Calculations on the (010) surface of Ag5F6 (C2/m) (9.7 Å film) with HISS yield a calculated bandgap of 0.00 eV.

Calculations on a V_Ga× center (site 2 of 3) in trigonal Al3 As1 Ga3 N5 (P3m1, No. 156) (48-atom simulation cell, with respect to the elemental phases) with r2SCAN yield a defect formation enthalpy ΔHf of 2.02 eV.

With HSE06, we obtain for a (100) slab of tetragonal Ag4 Cl5 Na1 (I4/mmm, No. 139) (slab thickness = 5.8 Å) (remark: doubtful: the cells may differ in a second way, such as a distortion that only some of them made, so their differences needn't come from the stated change) a calculated bandgap of 2.71 eV.

Calculations on a neutral Y vacancy (13-fold site) in Y8Ni (P-62m) (27-atom cell) with HSE06 yield a density of states N(E) averaged over approximately EF ± 0.4 eV of 1.058 states/eV per atom.

Calculations on a Si_Al center (next to 9 Al and 3 Ga) in rhombohedral Ag3 Al6 Ga2 (R-3m, No. 166) (on 1 of 24 sublattice sites) with r2SCAN yield an a of 2.920 Å, a lattice parameter c of 73.31 Å, an avg. dopant–NN distance (12 neighbors) of 2.867 Å and a relative variation of the volume per atom of -0.186 %.

Calculations on a Ga_Si center in cubic Al3 Fe2 Si1 (Fd-3m, No. 227) (on 1 of 4 sublattice sites) with AM05 yield a density of states N(E) averaged over approximately EF ± 0.4 eV of 0.609 states/eV per atom.

With r2SCAN+D3(BJ)-ATM, we obtain for a (100) slab of monoclinic Ba2 H1 I1 O1 (C2/m, No. 12) (slab thickness = 12.2 Å) an ionization potential of 4.76 eV.

With LDA, we obtain for Pb substituting for Al in NiCuZnAl (P4mm) (1 in 8) a density of states N(E) averaged over approximately EF ± 0.4 eV of 0.345 states/eV per atom.